Mg2SnZnO4 (space group I4mm), (110) face, 8.7 Å thick film
functional: PBE
electron affinity: 2.67 eV

MgHgZnS3 (space group P3m1), (11-20) face, 6.0 Å thick film
functional: PBEsol
electron affinity: 3.96 eV

CuAu-ordered AlInAs2 (space group P-4m2)
functional: PBEsol
bulk modulus B: 63 GPa

Mg2SSe (space group P4/mmm), (110) face, 8.0 Å thick film
functional: PBEsol
ionization potential (IP): 5.51 eV

Ga2AlN2P (space group Cm)
functional: HSE06
calculated largest energy gap near the Fermi level: 0.413 eV
calculated gap between the highest occupied and lowest unoccupied levels: 0.413 eV

Ni3AuIn2 (space group I4mm), (100) face, 5.8 Å thick film
functional: r²SCAN
calculated E_g: 0.00 eV

PtSe2, neutral selenium vacancy in a sheet, 36-atom supercell
functional: PBE
distance between the outermost atomic planes: 2.651 angstrom
mean radial shift ⟨Δr⟩ of the defect's first neighbours (negative if inward): -0.011 angstrom
largest displacement of a host atom: 0.067 angstrom

HfSn3Se8, 2D slab
functional: PBEsol
lattice constant a: 7.575 angstrom
average nearest-neighbor distance ⟨d_NN⟩: 2.685 angstrom
distance between the outermost atomic planes: 3.191 angstrom
average distance from Se to its 3 nearest neighbors: 2.704 angstrom

Zn3CdO4 (space group Pm-3m)
functional: PBE+D3(BJ)
remark: doubtful: it includes the strain energy of another functional's geometry
enthalpy of formation: -1.16 eV/atom

GeP (space group C2/m), 2D slab, layer number N = 1
functional: PBE+D3(BJ)
energy of cleavage: 0.51 J/m²

rocksalt HfN, carbon substitutional on nitrogen, 1 of 27 replaced
functional: PBE
remark: doubtful
substitutional energy: 1.09 eV

RhIrO4 (space group Cmmm), (010) face, 9.7 Å thick film
functional: PBE
surface energy: 1.12 J/m²

WMoSe4 (space group P-6m2), antimony substitutional on molybdenum, biaxial ε_∥ = -1.6% on (0001), doping level 1/4
functional: PBE+D3(BJ)
substitutional energy: 5.16 eV

Sn3GeO4 (space group I4mm), 2D slab, layer number N = 1
functional: HSE06@PBE
ionization potential (IP): 6.11 eV

Ba3CdO4 (space group Pm-3m)
functional: PBEsol
remark: doubtful: it includes the strain energy of another functional's geometry
enthalpy of formation: -2.03 eV/atom

FeSi-type CoSi, (001) face, 4.4 Å thick film
functional: PBEsol
surface energy: 2.21 J/m²